| Formula | Symmetry | System | Functional | Remark | Result |
|---|---|---|---|---|---|
| AuGa2Zr | P4/mmm, #123 | - | DFT (LDA) | - | N(E) within ~0.2 eV of EF 0.353 states/eV per atom; average band velocity magnitude at EF 6.467 10⁵ m/s |
| AuLa2Pt | P4/mmm, #123 | - | TM | doubtful | N(E) within ~0.2 eV of EF 0.980 states/eV per atom; average band velocity magnitude at EF 4.277 10⁵ m/s |
| HfZr2 | I4/mmm, #139 | - | r2SCAN+SOC | - | N(E) within ~0.2 eV of EF 1.412 states/eV per atom; average band velocity magnitude at EF 3.669 10⁵ m/s |
| Ga2La | I41/amd, #141 | - | DFT (r2SCAN) | - | N(E) within ~0.2 eV of EF 0.604 states/eV per atom; direction-averaged Drude plasma frequency 3.864 eV; ab-plane unscreened plasma frequency 3.900 eV; free-carrier plasma energy in the c direction 3.790 eV; ρ × λ (directional average) 16.72 10⁻¹⁶ Ω m²; bulk resistivity × MFP, basal plane 16.60 10⁻¹⁶ Ω m² |
| TaNiCo4 | F-43m | - | DFT (r2SCAN) | - | N(E) within ~0.2 eV of EF 1.176 states/eV per atom; spin polarisation of the electronic states near the Fermi level -59.56 %; largest local spin magnetic moment μ_spin 1.748 Bohr magnetons |
| AuCuGe2Sr | I-4m2, #119 | +0.75% (001) biaxial strain | HSE12 | - | N(E) within ~0.2 eV of EF 0.261 states/eV per atom; strain energy Es 0.837 meV atom⁻¹; direction-averaged in-plane stress σip (positive for tension) 0.914 GPa |
| CuO2P2Y2Zn | P-4m2, #115 | - | PBEsol+U | - | N(E) within ~0.2 eV of EF 0.230 states/eV per atom |
| MnIrCu2 | I4/mmm | - | vdW-DF-cx | - | N(E) within ~0.2 eV of EF 0.746 states/eV per atom; average band velocity magnitude at EF 3.120 10⁵ m/s; spin polarisation of the electronic states near the Fermi level 31.23 %; largest local spin magnetic moment μ_spin 3.401 Bohr magnetons |
| half-Heusler AuMgSn | F-43m, #216 | - | DFT (LDA) | - | N(E) within ~0.2 eV of EF 0.337 states/eV per atom; average band velocity magnitude at EF 10.13 10⁵ m/s |
| Si2Ti2V | P4/mbm, #127 | uniaxial strain ∥ [110]: -0.5% | DFT-PBEsol | - | N(E) within ~0.2 eV of EF 0.538 states/eV per atom; strain energy Es 0.299 meV atom⁻¹; uniaxial stress (+ tensile, − compressive) -1.402 GPa |
| BaLaNa2 | P4/mmm, #123 | at the lattice parameters of BaCa2La | DFT-PBEsol | - | N(E) within ~0.2 eV of EF 1.862 states/eV per atom; average band velocity magnitude at EF 2.208 10⁵ m/s; direction-averaged Drude plasma frequency 2.953 eV; ab-plane unscreened plasma frequency 3.255 eV; free-carrier plasma energy in the c direction 2.228 eV; ρ × λ (directional average) 15.88 10⁻¹⁶ Ω m² |
| Co4NbRh | F-43m, #216 | - | hybrid DFT (HSE06) | - | N(E) within ~0.2 eV of EF 0.466 states/eV per atom; spin polarisation of the electronic states near the Fermi level -54.98 %; largest local spin magnetic moment μ_spin 2.119 Bohr magnetons |
| Mo2Ti2V | R-3m, #166 | - | r2SCAN+SOC | - | N(E) within ~0.2 eV of EF 1.234 states/eV per atom |
| Ag2AlBa2 | Immm, #71 | - | rVV10 | - | N(E) within ~0.2 eV of EF 0.715 states/eV per atom |
| BaPt4Cd | F-43m | +2% biaxial strain in the (001) plane | DFT-PBEsol | - | N(E) within ~0.2 eV of EF 0.755 states/eV per atom; strain energy Es 8.216 meV atom⁻¹; direction-averaged in-plane stress σip (positive for tension) 3.267 GPa |
| Ni2Si2Sr | I4/mmm, #139 | -1.2% (001) biaxial strain | DFT (r2SCAN) | - | N(E) within ~0.2 eV of EF 0.555 states/eV per atom; strain energy Es 2.410 meV atom⁻¹; direction-averaged in-plane stress σip (positive for tension) -2.171 GPa |
| AgSn2Y | P4/mmm, #123 | at the lattice parameters of MgYSn2 | r2SCAN-L | - | N(E) within ~0.2 eV of EF 0.452 states/eV per atom |
| Ba4CdZn | Cmmm, #65 | -4.5% (001) biaxial strain | r2SCAN+SOC | - | N(E) within ~0.2 eV of EF 1.003 states/eV per atom; strain energy Es 19.33 meV atom⁻¹; direction-averaged in-plane stress σip (positive for tension) -1.626 GPa |
| BRu3V | Pm-3m, #221 | - | MS1 | - | N(E) within ~0.2 eV of EF 0.458 states/eV per atom |
| C2N2NbZr3 | Cmmm, #65 | at the lattice parameters of HfZr3C2N2 | DFT (r2SCAN) | - | N(E) within ~0.2 eV of EF 0.321 states/eV per atom |
| ScRuRhGa | F-43m | - | DFT (LDA) | - | N(E) within ~0.2 eV of EF 0.678 states/eV per atom; average band velocity magnitude at EF 4.136 10⁵ m/s; polycrystalline shear modulus in the Voigt-Reuss-Hill approximation 82.42 GPa; E_VRH 217.6 GPa; stiffness matrix element C11 306.8 GPa; stiffness matrix element C12 148.5 GPa |
| Hf2O | Pnnm, #58 | - | DFT-PBEsol | - | N(E) within ~0.2 eV of EF 0.310 states/eV per atom; direction-averaged Drude plasma frequency 3.139 eV; ρ × λ (directional average) 23.40 10⁻¹⁶ Ω m² |
| Hf5O3Zr | P31m, #157 | - | optB88-vdW+SOC | - | N(E) within ~0.2 eV of EF 0.256 states/eV per atom |
| Nb3B4 | Immm | +3% shear strain between [010] and [001] | DFT (LDA) | - | N(E) within ~0.2 eV of EF 0.305 states/eV per atom |